rhombohedral RbScTe2 (R3m), Se_Te center (site 2 of 2), 1 in 14 | DFT (r2SCAN) | substitution energy -0.60 eV
trigonal Hf3Zr3IrSb2 (P31m), Mo_Zr center, 1 in 9 | r2SCAN+rVV10 (remark: doubtful: it includes the strain energy of another functional's geometry) | substitution energy 2.03 eV
β-BiI, S_I center (site 2 of 2), 1 in 12 | SevenNet-0 (machine-learned potential) (remark: doubtful: it includes the strain energy of another functional's geometry) | substitution energy 0.63 eV
Cr3Si-type Nb3Al, Mg_Nb center, 1 in 24 | DFT (r2SCAN) | substitution energy 0.40 eV
monoclinic PbCdSe2 (C2/m), Al_Pb center (site 1 of 2), 1 in 12 | DFT (r2SCAN) (remark: doubtful) | substitution energy 0.51 eV
trigonal Pt2Si (P31m), Nb_Pt center (4-fold site), 1 in 18 | hybrid DFT (HSE06) (remark: doubtful: a reported test of magnetic order or of stability may not show what is said of it) | substitution energy 1.91 eV
hexagonal Ni3Zn4 (P6_3/m), In_Zn center (next to 9 Ni and 3 Zn), 1 in 16 | DFT-PBEsol | substitution energy 0.33 eV
CaPd6Bi (P4/mmm), Zr substituting for Ca, 1 in 4 | hybrid DFT (HSE06) | substitution energy -1.53 eV
triclinic Cd5ZnS2Te4 (P1), Sb_Te center (site 3 of 4), 1 in 8 | DFT-PBEsol | substitution energy 1.42 eV
Th3P4-type Pa3As4, P_As center, 1 in 16 | DFT (r2SCAN) | substitution energy -0.28 eV
orthorhombic CaV3Sb4 (Fmmm), Ge_Sb center (6-fold site), 1 in 16 | DFT (LDA) (remark: doubtful: it includes the strain energy of another functional's geometry) | substitution energy -0.55 eV
vacancy-ordered double perovskite Rb2HfCl6 (Fm-3m), Ta_Hf center, 1 in 4 | BLYP (remark: doubtful: it includes the strain energy of another functional's geometry) | substitution energy 3.33 eV
hexagonal NbV2 (P6_3/mmc), Mn_V center (6-fold site), 1 in 24 | DFT-PBEsol | substitution energy -0.65 eV
Sc5InAl2 (I4/mcm), Lu substituting for Sc (6-fold site), 1 in 20 | hybrid DFT (HSE06) | substitution energy 0.23 eV
tetragonal Rb4HfTe4 (I-42m), S_Te center, 1 in 16 | DFT-PBEsol | substitution energy -0.78 eV
pyrochlore La2Sn2O7, Na_Sn center, 1 in 8 | DFT (r2SCAN) | substitution energy 7.49 eV